Simulation summary

r2SCAN gives Zr3Ni2Si4 [C2/m] a density of states within about 0.2 eV of the Fermi level of 0.366 states/eV per atom.
AM05 gives antiperovskite Ba3SnO [Pm-3m] a shear modulus (Hill average) of 28.13 GPa, a Young's modulus (Hill average) of 68.72 GPa, an elastic constant C11 of 76.59 GPa, an elastic constant C12 of 23.40 GPa, an elastic constant C44 of 29.20 GPa and a Poisson's ratio (Hill average) of 0.222.
HSE06 gives the (010) surface of YbTaO4 [P2/c] (5.3 Å film) (remark: 4f levels left out) a calculated band gap of 6.36 eV.
PBEsol predicts that a neutral Pd-on-Sb antisite in Pd2SbTe3 [P-3] (36-atom cell) has a density of states within about 0.4 eV of the Fermi level of 0.435 states/eV per atom.
rev-vdW-DF2 predicts that Al substituting for Sn in HfTaSnSe6 [P3m1] (1 in 4) has a substitution energy of -1.10 eV.
r2SCAN predicts that the (11-20) surface of TiAlN2 [R-3m] (5.8 Å film) has a density of states within about 0.2 eV of the Fermi level of 0.395 states/eV per atom.
r2SCAN predicts that CoY₃Te(010) [P2₁/m, #11] (film thickness 3.9 Å) has a work function of 2.70 eV.
PET-OMAD-S (machine-learned potential) gives phosphorus replacing selenium (P_Se) (site 1 of 3) in ZnCd₇S₅Se₃ [P3m1, #156] (1 out of 9) a substitution energy of 1.74 eV.